Calculated properties

## amorphous HfO2 slab, bare before 7.5 HBr per nm² were added, recoil ejection of Br from the surface, kick along the outward normal to the Br atom, which has no covalent bonds to the surface and lies 2.23 Å below the highest atom, 1.19 nm² cell at 0 K, one trajectory after a recoil of 5.44 eV
r2SCAN molecular dynamics results
remark: a learned potential made the glass
height of the Br atom above its initial position at 14.8 fs: 0.53 Å
height of the Br atom above its initial position at 29.8 fs: 1.04 Å
height of the Br atom above its initial position at 44.8 fs: 1.52 Å
height of the Br atom above its initial position at 61.3 fs: 2.01 Å
height of the Br atom above its initial position at 79.3 fs: 2.51 Å
height of the Br atom above its initial position at 98.8 fs: 3.01 Å